Calculated properties

Within rev-vdW-DF2 on r²SCAN+rVV10 geometries, one Ni adatom on free-standing monolayer 1H-MoS2 with three vacant S columns around one ring (remark: not checked against measurements; assumes that the spin changes freely; leaving the opening costs more) is found to have a trans-sheet penetration energy barrier measured from the as-landed position of 0.59 eV. The reaction N-H* + MoO2Cl2 → N-MoO2Cl* + HCl (first ligand exchange) on TiN(111), with a full layer of NH in the places of the next N (0.93 nm² surface cell) was studied in r²SCAN+rVV10 (remark: not checked against measurements; the path was followed in a higher electronic state), where its adsorption energy of the reactant before it reacts (negative values mean binding) equals -1.14 eV. AlH3Cl* on Ru(0001) was studied in r²SCAN+rVV10//rev-vdW-DF2 (remark: the same calculation in rev-vdW-DF2 missed its lab check), where its formation energy E_f with respect to solid aluminum and gaseous HCl and H2 equals -4.93 eV. the gas-phase dissociation InMe3(NH3) → InMe3 + NH3 was studied in ωB97M-V//ωB97X-D3(BJ) (remark: not checked against measurements), where its bond dissociation energy at 0 K equals 0.63 eV. the reaction Ir(MeCp)* → Ir(cyclo[C(CH2)CHCHCHCH])* + H* on Ir(211) was studied in optB88-vdW//rev-vdW-DF2 (remark: the same calculation in rev-vdW-DF2 missed its lab check), where its forward barrier E_a,fwd, referenced to the adsorbed reactant equals 0.70 eV. Within ωB97X-V, the product complex for the gas-phase ligand-exchange reaction WOF4 + Al(CH3)3 → WO(CH3)F3 + Al(CH3)2F (singlet state) is found to have an Al–F distance (bond formed in the reaction) of 1.80 Å and a Mayer bond order of the Al–F bond formed in the reaction of 0.63. A C atom (bonded to N and 2 C; C-N 1.37 Å, C-C 1.41 to 1.45 Å) of intact adsorbed benzotriazole on bare RuAl(110) (coverage 1.00 per nm²) was studied in r²SCAN on r²SCAN+rVV10 geometries, where its ground-state partial charge on C from Bader analysis equals 0.35 e, its Q_Bader of C (final state, incl. core-hole charge) equals -0.87 e and its extra electrons in the adsorbate's Bader volumes with the core hole relative to the ground state (overestimate of charge transfer) equals 0.85. SiHOC(CH3)(CHC(CH3)(O))(ads) → SiOC(CH3)(CHC(CH3)(O))(ads) + H(ads) on Mo(111) was studied in harmonic transition-state theory on rev-vdW-DF2 (remark: this method missed its lab check on barriers; the barrier may be far too high, as the path may not begin at the reactant's lowest pose), where its log10 of the forward rate constant in s⁻¹ at 200 °C equals 10.2, its log10 of the forward rate constant in s⁻¹ at 300 °C equals 10.8, its log10 of the forward rate constant in s⁻¹ at 400 °C equals 11.2 and its log10 of the backward rate constant in site⁻¹ s⁻¹ at 300 °C and unit coverages equals 8.0. AlMe2(OiPr) adsorbed on fluorinated β-Ga2O3(010), with 2.9 terminal F and 8.7 bridging F per nm² (coverage 0.73 per nm², reacted: split into AlC4H10O (on F and Ga) and CH3 (on Ga), 1 Al-C bond opened) was studied in rev-vdW-DF2//r²SCAN+rVV10 (remark: not checked against measurements; counts from the monomer, though the vapour can be largely dimers; the surface is metastable, as it has a lower form; other products may be lower), where its reactive chemisorption energy, gas-phase reference (negative = exothermic) equals -3.76 eV. The ligand transfer F* + AlCl(CH3)2 → Cl* + AlF(CH3)2, which hands Cl to a top Al atom (originally bonded to 3 O and 3 F; already with 1 Cl in place of as many F) on fluorinated α-Al2O3(0001), with 15.3 F per nm² (1.37 nm² cell) was studied in HSE06-D3(BJ)//r²SCAN+rVV10 (remark: not checked against measurements; a surface atom is also pulled from its site), where its E(adsorbed products) − E(separated reactants) equals 0.51 eV. Within optB88-vdW//rev-vdW-DF2, dissociation of adsorbed PH3 into PH2* and H* on Si-terminated t-MoSi2(112) (tetragonal) (remark: not checked against measurements) is found to have a reaction energy relative to isolated adsorbed species, without coadsorbate interactions of -0.88 eV. Si-O bond breaking by HCl(aq) in SiO2 modeled as a Si(OSiH3)F2-OSiH3 cluster (extra explicit H2O: 3, etchant: 1 M and preassociated, path: direct, adduct-free, not the lowest found) was studied in r²SCAN-D4/SMD//B3LYP-D4 (remark: this method missed its lab check), where its Gibbs free energy of activation ΔG‡ at 25 °C for the greatest climb from the reactants or any previously reached minimum equals 100.5 kJ/mol. an isolated pair of neutral O and Pt atoms (lowest electronic state found, relative to the separate atoms) was studied in scalar-relativistic PBE0 (remark: not checked against measurements; lacks spin-orbit coupling, which matters here), where its interatomic potential energy U(r) at r = 0.8 Å equals 158.6 eV, its interatomic potential energy U(r) at r = 0.9 Å equals 91.35 eV, its interatomic potential energy U(r) at r = 1 Å equals 52.05 eV, its interatomic potential energy U(r) at r = 1.1 Å equals 28.23 eV, its interatomic potential energy U(r) at r = 1.2 Å equals 13.68 eV and its interatomic potential energy U(r) at r = 1.3 Å equals 4.994 eV. Within HSE06 hybrid DFT, a P_i center in GaSb (remark: an unsure finite-size correction; not converged with the cell's size; a lower state may be missing; a charge may not be stable; this method missed its lab check on levels) is found to have a zero-phonon transition energy for electron capture by the q = +1 defect of 0.45 eV, a reorganisation energy λ for electron capture by a centre of charge +1 of 0.39 eV, an average phonon energy for electron capture in charge state +1 of 12 meV and a classical barrier for electron capture by multiphonon emission at a center of charge +1 of 0.00 eV. 2H-WS2 (P63/mmc) with Cl on 1% of the S sites (3.7×10²⁰ cm⁻³) (bulk layered crystal, periodic array of neutral dopants, at the undoped r2SCAN+rVV10 lattice, no spin-orbit coupling) was studied in LAK on r²SCAN+rVV10 geometries (remark: not checked against measurements; its carriers are neither clearly free nor bound), where its doping-induced valence band edge shift (aligned at the host cores) equals -0.016 eV, its remaining spectral weight at the top of the valence band equals 99 %, its Cl share of the VB edge equals 0.1 % and its VB edge exchange splitting (minority spin minus majority spin) equals 0.015 eV. Within r2SCAN meta-GGA, Mg-substituted m-phase ZrO2 (P21/c) with a Mg cation fraction of 3.12% and a compensating O-vacancy fraction of 1.56% (epitaxially strained to the (001) plane of the polar phase at 0% biaxial strain, in its own lowest-energy orientation, single Zr31MgO63 SQS) (remark: not checked against measurements) is found to have a mean static k value at fixed strain of 19.7, a strain-clamped static relative permittivity normal to the film, longest cell axis out of plane and unique twofold axis in plane of 16.7, an average ion-clamped dielectric constant ε_∞ of 4.80, a lowest principal low-frequency permittivity at constant strain, electronic plus ionic of 16.4, an intermediate principal value of the clamped static dielectric tensor of 21.2 and a highest principal component of the static clamped-strain permittivity of 21.5.